Simulation summary

HSE06 hybrid DFT run on a-Mg-Si-O-N (cation ratio Mg:Si = 50:50, N/(N+O) = 0.36) (remark: a learned potential made the glass) finished: theoretical band gap including tail states = 4.05 eV
HSE06 hybrid DFT run on a-Si-Ta-O-N (cation ratio Si:Ta = 78:22, N/(N+O) = 0.23) (remark: a learned potential made the glass) finished: theoretical band gap including tail states = 3.43 eV
HSE06 hybrid DFT run on a-SiTaLaOx (Si:Ta:La = 59:30:11) (remark: a learned potential made the glass) finished: theoretical band gap including tail states = 5.08 eV
HSE06 hybrid DFT run on a-SiAlOx (Si:Al = 52:48) (remark: a learned potential made the glass) finished: theoretical band gap including tail states = 5.79 eV
r2SCAN meta-GGA run on a-SiTaYOx (Si:Ta:Y = 35:33:32) (remark: a learned potential made the glass) finished: theoretical band gap including tail states = 4.07 eV
HSE06 hybrid DFT run on a-SiTaAlOx (Si:Ta:Al = 57:23:20) (remark: a learned potential made the glass) finished: theoretical band gap including tail states = 4.95 eV
HSE06 hybrid DFT run on a-Si-Ta-O-N (cation ratio Si:Ta = 83:17, N/(N+O) = 0.12) (remark: a learned potential made the glass) finished: theoretical band gap including tail states = 3.81 eV
HSE06 hybrid DFT run on amorphous Si58Al42 oxide (remark: a learned potential made the glass) finished: theoretical band gap including tail states = 5.76 eV
HSE06 hybrid DFT run on amorphous Al39Si32Y29 oxide (remark: a learned potential made the glass) finished: theoretical band gap including tail states = 5.58 eV
r2SCAN meta-GGA run on a-AlSiOx (Al:Si = 75:25) (remark: a learned potential made the glass) finished: theoretical band gap including tail states = 4.36 eV
HSE06 hybrid DFT run on a-MgSiTiOx (Mg:Si:Ti = 54:37:9) (remark: a learned potential made the glass) finished: theoretical band gap including tail states = 4.92 eV
HSE06 hybrid DFT run on amorphous aluminum lanthanum oxide (La/(Al+La) = 0.5) (remark: a learned potential made the glass) finished: theoretical band gap including tail states = 5.06 eV
HSE06 hybrid DFT run on a-SiMgTaOx (Si:Mg:Ta = 51:40:9) (remark: a learned potential made the glass) finished: theoretical band gap including tail states = 5.46 eV
HSE06 hybrid DFT run on a-Si-Y-Al-O-N (cation ratio Si:Y:Al = 77:14:9, N/(N+O) = 0.36) (remark: a learned potential made the glass) finished: theoretical band gap including tail states = 4.37 eV
HSE06 hybrid DFT run on amorphous Si61Ta39 oxide (remark: a learned potential made the glass) finished: theoretical band gap including tail states = 5.31 eV
HSE06 hybrid DFT run on a-SiTaOx (Si:Ta = 75:25) (remark: a learned potential made the glass) finished: theoretical band gap including tail states = 5.36 eV
HSE06 hybrid DFT run on a-Si-Sc-O-N (cation ratio Si:Sc = 72:28, N/(N+O) = 0.09) (remark: a learned potential made the glass) finished: theoretical band gap including tail states = 4.58 eV
HSE06 hybrid DFT run on a-Si-Y-Al-Ti-O-N (cation ratio Si:Y:Al:Ti = 44:28:20:8, N/(N+O) = 0.17) (remark: a learned potential made the glass) finished: theoretical band gap including tail states = 3.80 eV
HSE06 hybrid DFT run on a-Si-Sc-O-N (cation ratio Si:Sc = 81:19, N/(N+O) = 0.09) (remark: a learned potential made the glass) finished: theoretical band gap including tail states = 5.01 eV
HSE06 hybrid DFT run on amorphous Al66Mg23Si11 oxide (remark: a learned potential made the glass) finished: theoretical band gap including tail states = 5.11 eV
HSE06 hybrid DFT run on a-Si-La-Y-O-N (cation ratio Si:La:Y = 58:28:14, N/(N+O) = 0.36) (remark: a learned potential made the glass) finished: theoretical band gap including tail states = 4.00 eV
HSE06 hybrid DFT run on a-LaAlSiTiOx (La:Al:Si:Ti = 50:38:7:5) (remark: a learned potential made the glass) finished: theoretical band gap including tail states = 5.02 eV
HSE06 hybrid DFT run on a-SiAlLaOx (Si:Al:La = 68:20:12) (remark: a learned potential made the glass) finished: theoretical band gap including tail states = 5.78 eV
HSE06 hybrid DFT run on a-TaAlMgSiOx (Ta:Al:Mg:Si = 34:30:19:17) (remark: a learned potential made the glass) finished: theoretical band gap including tail states = 5.06 eV